{"formula": "Ga-Zn-O in the amorphous phase (Ga:Zn at. ratio 1:1)", "case": "Ga atom (bonded to 4 O at 1.82 to 1.97 Å), non-defective cell, melt-quench realization 7", "xc": "r²SCAN", "remark": "such values missed their lab check; a learned potential made the glass", "⁷¹Ga quadrupolar coupling constant C_Q [MHz]": 22.7, "asymmetry parameter η of the electric field gradient tensor": 0.60}
{"formula": "a-InGaZnO (In:Ga:Zn = 1:4:1)", "case": "Ga atom (with a share of the trapped electrons; neighbours O at 1.96, 2.01 and 2.03 Å; nearest metal Ga at 3.11 Å; 1.55 Å from the defect) at an O vacancy (charge 0; the missing O was bonded to 1 In and 3 Ga; nearest metals Ga at 1.5 Å, Ga at 2.0 Å, Ga at 2.4 Å, In at 2.5 Å and Ga at 3.2 Å)", "xc": "r²SCAN", "remark": "such values missed their lab check; a learned potential made the glass", "⁷¹Ga quadrupolar coupling constant C_Q [MHz]": -28.3, "asymmetry parameter η of the electric field gradient tensor": 0.58}
{"formula": "In-Ga-O in the amorphous phase (In:Ga at. ratio 1:5)", "case": "Ga atom (bonded to 4 O at 1.81 to 1.92 Å), non-defective cell, melt-quench realization 8", "xc": "HSE06 on r2SCAN geometries", "remark": "such values missed their lab check; a learned potential made the glass", "⁷¹Ga quadrupolar coupling constant C_Q [MHz]": 21.8}
{"formula": "amorphous Ga-Zn oxide (Ga:Zn = 5:1)", "case": "Ga atom (bonded to 4 O; 3.94 Å from the defect) (the higher in coupling of 2 such) at an O vacancy (charge +2; the missing O was bonded to 3 Ga; nearest metals Ga at 2.1 Å, Ga at 2.6 Å, Ga at 2.7 Å, Ga at 2.9 Å and Ga at 3.8 Å)", "xc": "HSE06 on r2SCAN geometries", "remark": "such values missed their lab check; a learned potential made the glass; includes a lasting rearrangement of the glass", "⁷¹Ga quadrupolar coupling constant C_Q [MHz]": 24.5}
{"formula": "Ga-Zn-O in the amorphous phase (Ga:Zn at. ratio 1:2)", "case": "Ga atom (bonded to 4 O; 3.18 Å from the defect) at an O vacancy (charge +2; the missing O was bonded to 3 Zn; nearest metals Zn at 2.1 Å, Zn at 2.7 Å, Zn at 2.7 Å, Ga at 3.2 Å and Zn at 3.3 Å)", "xc": "HSE06 on r2SCAN geometries", "remark": "such values missed their lab check; a learned potential made the glass; includes a lasting rearrangement of the glass", "⁷¹Ga quadrupolar coupling constant C_Q [MHz]": -14.3}
{"formula": "glassy Ga2O3", "case": "Ga atom (bonded to 4 O; 3.71 Å from the defect) at an O vacancy (charge +2; the missing O was bonded to 3 Ga; nearest metals Ga at 2.4 Å, Ga at 2.5 Å, Ga at 2.7 Å, Ga at 3.1 Å and Ga at 3.7 Å)", "xc": "HSE06 on r2SCAN geometries", "remark": "such values missed their lab check; a learned potential made the glass; includes a lasting rearrangement of the glass", "⁷¹Ga quadrupolar coupling constant C_Q [MHz]": -24.5}
{"formula": "amorphous Ga-Zn oxide (Ga:Zn = 1:5)", "case": "Ga atom (bonded to 4 O; 2.72 Å from the defect) at an O vacancy (charge +2; the missing O was bonded to 1 Ga and 2 Zn; nearest metals Zn at 2.2 Å, Zn at 2.3 Å, Ga at 2.7 Å, Ga at 3.1 Å and Zn at 3.3 Å)", "xc": "LAK on r2SCAN geometries", "remark": "such values missed their lab check; a learned potential made the glass; includes a lasting rearrangement of the glass", "⁷¹Ga quadrupolar coupling constant C_Q [MHz]": 17.9}
{"formula": "In-Ga-O in the amorphous phase (In:Ga at. ratio 1:1)", "case": "Ga atom (bonded to 4 O; 3.40 Å from the defect) at interstitial H (charge -1; as H on metal; nearest metals In at 1.8 Å, In at 2.2 Å, In at 2.5 Å, Ga at 3.0 Å and Ga at 3.2 Å)", "xc": "LAK on r2SCAN geometries", "remark": "such values missed their lab check; a learned potential made the glass; usually not the lowest form at this charge", "⁷¹Ga quadrupolar coupling constant C_Q [MHz]": 14.8}
{"formula": "Ga-Zn-O in the amorphous phase (Ga:Zn at. ratio 2:1)", "case": "Ga atom (bonded to 5 O at 1.88 to 2.10 Å), non-defective cell, melt-quench realization 5", "xc": "r²SCAN", "remark": "such values missed their lab check; a learned potential made the glass; the sign means little, as η is near 1", "⁷¹Ga quadrupolar coupling constant C_Q [MHz]": -9.7, "asymmetry parameter η of the electric field gradient tensor": 0.92}
{"formula": "amorphous In-Ga-Zn oxide (In:Ga:Zn = 2:1:3)", "case": "Ga atom (bonded to 4 O; 3.81 Å from the defect) at interstitial H (charge -1; as a hydroxyl; nearest metals Zn at 2.5 Å, Zn at 2.6 Å, In at 2.8 Å, Ga at 3.0 Å and In at 3.2 Å)", "xc": "r²SCAN", "remark": "such values missed their lab check; a learned potential made the glass; it may ionize in a larger cell; metals trap two of the electrons, and in HSE06 such forms are almost never as stable as charge +1; includes a lasting rearrangement of the glass", "⁷¹Ga quadrupolar coupling constant C_Q [MHz]": 16.1, "asymmetry parameter η of the electric field gradient tensor": 0.84}
{"formula": "a-InGaZnO (In:Ga:Zn = 2:1:1)", "case": "Ga atom (bonded to 4 O; 3.14 Å from the defect) at interstitial H (charge -1; as a hydroxyl; nearest metals Ga at 2.4 Å, In at 2.5 Å, Ga at 2.7 Å, Zn at 2.7 Å and In at 2.7 Å)", "xc": "HSE06 on r2SCAN geometries", "remark": "such values missed their lab check; a learned potential made the glass; metals trap two of the electrons, and in HSE06 such forms are almost never as stable as charge +1; includes a lasting rearrangement of the glass", "⁷¹Ga quadrupolar coupling constant C_Q [MHz]": -16.7}
{"formula": "In-Ga-O in the amorphous phase (In:Ga at. ratio 2:1)", "case": "Ga atom (bonded to 5 O; 3.04 Å from the defect) at an O vacancy holding one H (charge -1; as H on metal; the missing O was bonded to 1 In and 2 Ga; nearest metals In at 1.5 Å, Ga at 2.1 Å, Ga at 2.1 Å, In at 3.2 Å and Ga at 3.4 Å)", "xc": "LAK on r2SCAN geometries", "remark": "such values missed their lab check; a learned potential made the glass; the structure isn't a minimum in HSE06; it may ionize in a larger cell; metals trap two of the electrons, and in HSE06 such forms are almost never as stable as charge +1", "⁷¹Ga quadrupolar coupling constant C_Q [MHz]": 14.4}
{"formula": "a-InGaZnO (In:Ga:Zn = 1:2:1)", "case": "Ga atom (bonded to 4 O; 3.70 Å from the defect) at an O vacancy (charge 0; the missing O was bonded to 1 In and 3 Ga; nearest metals Ga at 1.4 Å, In at 2.0 Å, Ga at 2.3 Å, Ga at 2.6 Å and Ga at 3.5 Å)", "xc": "LAK on r2SCAN geometries", "remark": "such values missed their lab check; a learned potential made the glass", "⁷¹Ga quadrupolar coupling constant C_Q [MHz]": 9.5}
{"formula": "a-InGaZnO (In:Ga:Zn = 2:3:1)", "case": "Ga atom (neighbours O at 1.86, 1.89, 2.01 and 2.17 Å; H at 1.62 Å; nearest metal In at 3.28 Å; 1.62 Å from the defect) at an O vacancy holding one H (charge -1; as H on metal; the missing O was bonded to 2 In and 2 Ga; nearest metals Ga at 1.8 Å, In at 2.4 Å, Ga at 2.5 Å, In at 3.1 Å and In at 3.3 Å)", "xc": "r²SCAN", "remark": "such values missed their lab check; a learned potential made the glass; it may ionize in a larger cell; metals trap two of the electrons, and in HSE06 such forms are almost never as stable as charge +1", "⁷¹Ga quadrupolar coupling constant C_Q [MHz]": -22.5, "asymmetry parameter η of the electric field gradient tensor": 0.53}
{"formula": "a-InGaZnO (In:Ga:Zn = 2:1:2)", "case": "Ga atom (bonded to 4 O and 1 H; to 4 O without the defect; 1.92 Å from the defect) at interstitial H (charge -1; as H on metal; nearest metals Ga at 1.6 Å, Ga at 1.9 Å, Zn at 3.1 Å, In at 3.1 Å and Ga at 3.4 Å)", "xc": "HSE06 on r2SCAN geometries", "remark": "such values missed their lab check; a learned potential made the glass; usually not the lowest form at this charge; includes a lasting rearrangement of the glass", "⁷¹Ga quadrupolar coupling constant C_Q [MHz]": -22.0}
{"formula": "In-Ga-O in the amorphous phase (In:Ga at. ratio 1:2)", "case": "Ga atom (bonded to 5 O; 3.91 Å from the defect) at an O vacancy holding one H (charge -1; as H on metal; the missing O was bonded to 1 In and 3 Ga; nearest metals Ga at 1.7 Å, Ga at 1.9 Å, Ga at 2.2 Å, In at 2.5 Å and Ga at 3.4 Å)", "xc": "HSE06 on r2SCAN geometries", "remark": "such values missed their lab check; a learned potential made the glass; it may ionize in a larger cell; metals trap two of the electrons, and in HSE06 such forms are almost never as stable as charge +1", "⁷¹Ga quadrupolar coupling constant C_Q [MHz]": 15.9}